r2SCAN+rVV10 run on amorphous SiO₂ with 4.1 OH/nm², band of the Si-O stretch of O bonded to Hf and Si (mixed with the motion of the slab's own bonds; the lower in wavenumber of 2 such; one mode per cell) at the reacting site before the step O-H* + (O)2Hf(C5H5)(NMe2)* → (O)3Hf(C5H5)* + HNMe2 (earlier: HfCp(NMe2)3 binds at O-H and loses NMe2 as HNMe2, then the grafted group loses NMe2 as HNMe2 to another O-H), 1.5 nm² cell (remark: one small patch, and a learned potential made the glass) finished: average length of the bonds undergoing the stretching vibration = 1.612 angstrom, axial component of the bond's Cartesian interatomic force constant = 25.6 eV/Å², proportion of the band due to the named motion = 46 %